DFT results

otherwise clean silicon (001) surface with 2×1 periodicity and a single germanium atom immediately below the reaction site, reaction SiH2* → SiH* + H* (decomposition of an adsorbed fragment; the group's H moves to a surface Si atom that is two bonds from its site) bridging the two atoms of one dimer (Si and Si), 2.36 nm² surface cell; HSE06-D3(BJ)//r²SCAN+rVV10 (remark: r2SCAN+rVV10 missed its lab check on barriers; the path was followed in a higher electronic state); ΔE‡: 1.18 eV; barrier for the reverse reaction: 1.04 eV
Nb–N bond cleavage in NbO(OH)₂-NHNbO(OH)₂ (a cluster model of an oxidized niobium nitride surface) by H₃PO₄ in aqueous solution, 3 additional explicit waters, etchant concentration 1 mol L⁻¹, via initial coordination of the entering ligand to the metal, not the lowest route located; ωB97M-V/SMD//B3LYP-D4 (remark: this method missed its lab check; the metal has fewer neighbors than in many solids, so may react far more easily than its film; the metal may hold too few waters; ωB97M-V's barriers on metals are below measured ones; forms with a further bridge, which can be much lower, were left out); ΔG‡(25 °C, largest rise from reactants or any earlier minimum): 37.2 kJ/mol
monoclinic hafnium oxide [P2₁/c], point defect Wᵢ, charge -3, spin 1/2, about C1 symmetry, nucleus: O with 4 Hf at 2.18 to 2.29 Å and 1 W at 2.23 Å, 2.23 Å from the atom with the most spin; r²SCAN on HSE06 geometries (remark: this charge is never the stable one; in a test radical the isotropic part was over 25% off the all-electron value); ¹⁷O isotropic hyperfine coupling constant: -46.6 MHz; anisotropic part b of the ¹⁷O hyperfine interaction (A∥ = a_iso + 2b): -4.22 MHz
elementary step C₂H₂* + O* → CHC* + OH* on W(110); rev-vdW-DF2 (remark: not checked against measurements); reaction energy E_rxn, non-interacting separate adsorbates: 1.28 eV
alpha-quartz silica [P3₂21], point defect V_O, charge +1, spin 1/2, about C1 symmetry, nucleus: Si with 4 O at 1.58 to 1.82 Å, part of the defect, 4.45 Å from the atom with the most spin; PBEsol on HSE06 geometries (remark: this charge is never the stable one); net spin within the atom's Voronoi cell: 0.002 electrons
Si at the (20-21)[1-210] symmetric tilt grain boundary in hcp Ru, substituting for Ru, 1.39 solute atoms per nm²; PBEsol + Landauer transport (remark: the same calculation in r2SCAN missed its lab check on pure metals' clean boundaries; may not be converged); segregation-induced change in GB specific resistance: 0.054 fΩ m²; ASR (area-specific resistance): 0.526 fΩ m²; R̄: 44.0 %; Landauer–Büttiker conductance per unit area: 0.8365 ×10¹⁵ S/m²
H/Si(100)-(2×1) at one H per dimer atom, reaction Si-H* + MoO2Cl2 → Si-Cl* + MoHO2Cl at a full inhibitor layer of butylphosphonic acid (bound by BuPO3H2 + H* → PC4H10O3* + H2; 5.1 per nm²), less one molecule per cell,, in-plane cell area 1.18 nm², pressure of the gas 10 Pa; transition-state theory on rev-vdW-DF2//r²SCAN+rVV10 (remark: not checked against measurements; from a constrained structure, not a true saddle; with estimated vibrations); Arrhenius activation energy at 400 °C, relative to the adsorbed state: 1.59 eV; log10 of the rate constant from the adsorbed state in s⁻¹ at 400 °C: 1.3; lg(k_rev/s⁻¹), T = 400 °C: 5.1; log10 of the reactive sticking coefficient at 400 °C: -11.6
single Mo atom on freestanding graphene with a divacancy reconstructed into three pentagons and three heptagons; r²SCAN+rVV10 (remark: this method missed its lab check); E_bind at the most favourable binding site, free-atom reference, positive when bound: 1.95 eV; most favorable site energy measured from bulk molybdenum: 4.05 eV; most favourable site energy, adatom on the perfect sheet taken as zero: -1.65 eV
gas-phase dissociative electron attachment e⁻ + TiCpMe2 → TiCpMe⁻ + CH3; B2GP-PLYP-D3(BJ)//ωB97X-D3(BJ) (remark: not checked against measurements; a ground state's spin is unsure); thermodynamic energy threshold E_thr at 0 K: 2.26 eV
gas-phase ion-pair formation e⁻ + RuMeCl3 → RuCl3⁻ + CH3⁺ + e⁻; PBE0-D3(BJ)//ωB97X-D3(BJ) (remark: not checked against measurements; a ground state's spin is unsure); thermodynamic energy threshold E_thr at 0 K: 8.39 eV
clean Mo(110) surface, Cl atom (in Cl3Ti; bonded to Ti, and to Mo of the surface) of the adsorbed product of the step TiCl4 → TiCl3* + Cl*, θ = 0.89 nm⁻²; r²SCAN ΔSCF on r²SCAN+rVV10 geometries (remark: its lab check passed, but had no case like this; the product may have lower forms); EB(Cl 2p3/2) (EF = 0, calibrated to one experimental line): 199.07 eV
the reaction Ni(iPr-dad)* → Ni(CH3CH(CH3)NCHCHNC(CH3)CH3)* + H* on Ni(111), iPr-dad: 1,4-diisopropyl-1,4-diazabutadiene; rev-vdW-DF2 (remark: this method puts whole depositions too far uphill); reaction energy E_rxn, non-interacting separate adsorbates: -0.03 eV
monoclinic gallium oxide, point defect P_O, charge +2, spin 1/2, on the O site with 3 Ga at a mean 1.91 Å, about C1 symmetry, nucleus: O with 3 Ga at 1.82 to 1.92 Å, 3.07 Å from the atom with the most spin; HSE06 (remark: this charge is never the stable one); p-orbital spin population in the atom's PAW sphere: 0.024 electrons
Ni2Si [Pnma], (100) surface, outer planes as cut: Si/Ni/Ni/Ni at depths of 0.0/0.2/0.9/1.3 Å, axes: 5.0 × 3.7 × 7.0 Å; RPBE//rev-vdW-DF2 (remark: not checked against measurements); electron work function: 4.56 eV; vs measured: Ni2Si (Pnma): work function 4.94 eV
Zn(C₂H₅)F* dissociation to Zn(C₂H₅)* + F* at the (111) surface of rhodium; harmonic transition-state theory on optB88-vdW//rev-vdW-DF2 (remark: the same calculation in rev-vdW-DF2 missed its lab check on barriers); log10 kf(200 °C) in s⁻¹: 10.3; log10 kf(300 °C) in s⁻¹: 10.8; log10 kf(400 °C) in s⁻¹: 11.1; log10 of the backward rate constant in site⁻¹ s⁻¹ at 300 °C and unit coverages: 12.1; log10 of the reactive sticking coefficient at 300 °C: 0.0
a-Al₂SiO₅, one triplet O2 molecule, bottleneck in one amorphous cell, ringed by 3 Al, 4 Si and 7 O atoms, centred 1.56 Å from the closest atom of the unperturbed matrix, shortest contact d(O–O) = 2.28 Å; r²SCAN+rVV10 (remark: not checked against measurements; a learned potential made the glass; bonds of the glass change; the search can miss sites where the gas takes an electron or reacts; counted from a lower form of the glass); energy barrier for diffusion along the easiest path through the glass (highest point minus lowest-energy site): 2.19 eV
amorphous indium gallium zinc oxide with an atomic ratio of In:Ga:Zn = 1:1:2, In atom (with a share of the trapped electrons; neighbours O at 2.10, 2.15 and 2.23 Å; nearest metal Zn at 2.78 Å; 1.76 Å from the defect) at an O vacancy (charge 0; the missing O was bonded to 1 In and 2 Zn; nearest metals In at 1.8 Å, Zn at 1.8 Å, Zn at 2.2 Å, Zn at 2.8 Å and In at 3.4 Å); r2SCAN (remark: a learned potential made the glass); excess s-electron population in the atomic sphere over that of the same atom in the absence of the defect: 0.14
migration of the H atom deeper into Cu at its (111) surface, the most weakly bound atom of an adsorbed layer of 9.9 H atoms/nm² (5 per cell), with the others left on the surface, from its most stable site up to 2.15 Å deep to that 2.15 to 4.3 Å deep, no tunneling; BEEF-vdW + harmonic transition-state theory on rescaled rev-vdW-DF2 geometries and vibrations (remark: not checked against measurements); log₁₀(k/s⁻¹) at 200 °C: 9.1; log₁₀(k/s⁻¹) at 300 °C: 9.8; log₁₀(k/s⁻¹) at 400 °C: 10.2
nitrogen-doped silicon (Fd-3m) with a substitutional dopant concentration of 3.9×10²⁰ cm⁻³ (0.781 at.%), ordered doping, neutral 3m-symmetry centers, lattice parameters constrained to undoped r2SCAN values, excluding spin-orbit coupling; LAK on r²SCAN geometries (remark: not checked against measurements; another form is close in energy, and other methods may prefer it; one dopant per cell can't show mixed charge states); number of free charge carriers in the host bands per impurity atom: 0.00
F in place of one Ti atom 2.2 Å below the TiN(100) surface, F relaxes off the site; RPBE on rescaled rev-vdW-DF2 geometries (remark: the same calculation in rev-vdW-DF2 missed its lab check on pure metals; metastable, as a structure with a displaced host atom lies lower); F-for-Ti substitutional energy with μ(F) = E(HF, gas) − ½E(H₂, gas) and μ(Ti) = E(solid Ti) per atom: 5.45 eV
4H-SiC(0001), with one H on each top Si atom, after adsorbing 12.2 H per nm², 0.98 nm² cell; r²SCAN+rVV10 (remark: a rebuilt layer, which a real surface needn't reach; on the hexagonally stacked one of this polytype's two terraces); Bader charge state (average net charge) of newly added H attached to 1 C: 0.01 e; average H–C distance for added H with 1 bonded C neighbours: 1.092 angstrom
non-crystalline HfO₂ layer over a non-crystalline InGa₃Zn₂O₈ underlayer, mean line of the regular Hf atoms inside the amorphous HfO2 in a stack; PBEsol on HSE06 geometries (remark: one small model of the interface; the frozen core made Hf's shifts 21% too large in test molecules); spread (standard deviation) of initial-state 4f core-level shifts among hafnium atoms: 0.17 eV
purple plague (AuAl₂); r²SCAN with spin–orbit coupling + Boltzmann transport (remark: the same calculation in r2SCAN missed its lab check); electron mean free path λ at 295 K, from the ρλ product and the phonon-limited resistivity: 16.4 nm; current-weighted average mean free path of electrons at 295 K: 17.6 nm
gas-phase reaction SnH3(NiPr2) → SnH2 + HNiPr2; r²SCAN-D4//PBE0-D3(BJ) (remark: not checked against measurements); enthalpy of activation at 298 K (one step): 158.2 kJ/mol